O4 Si1 Sn1 in C2/m; PBE (remark: doubtful: it includes the strain energy of another functional's geometry); energy relative to the Pmn21 order: -7.040 meV/atom
Mo1 N4 Zn3 in P2₁; LDA (remark: doubtful: it includes the strain energy of another functional's geometry); energy relative to the Pmn21 order: 152.6 meV/atom
Cu3 P1 S4 in P2₁; WC (remark: doubtful: it includes the strain energy of another functional's geometry); energy relative to the Pmn21 order: 121.5 meV/atom
Sn2SSe in Pmc21; LDA; energy relative to the Pmn21 order: 1.740 meV/atom
As2 Ga1 In1 in Pmm2; PBEsol; energy relative to the Pmn21 order: 6.596 meV/atom
N4 W1 Zn3 in Pmc2₁; PBE (remark: doubtful: it includes the strain energy of another functional's geometry); energy relative to the Pmn21 order: 141.7 meV/atom
Ge1 O4 Si1 in P2/m; PBE+D3(BJ) (remark: doubtful: it includes the strain energy of another functional's geometry); energy relative to the Pmn21 order: -4.067 meV/atom
SnGeS2 in Cc; PBEsol (remark: doubtful: it includes the strain energy of another functional's geometry); energy relative to the Pmn21 order: -3.625 meV/atom
O4 Ta1 Y1 in C2/c; PBE (remark: doubtful: it includes the strain energy of another functional's geometry); energy relative to the Pmn21 order: 54.30 meV/atom
Se3 Te1 W2 in Pmm2; PBE+D3(BJ); energy relative to the Pmn21 order: -0.055 meV/atom
Mg1 O2 Zn1 in Cm, Cm-ordered, unlike-pair fraction 54%; HSE06 (remark: doubtful: it includes the strain energy of another functional's geometry); energy relative to the Pmn21 order: -0.466 meV/atom